Simulation summary

compound; space group; system; method; work function [eV]
C1 Cl4 O1 Sc4; P2/m, #10; 2D form, 1L; PBE+D3(BJ); 4.35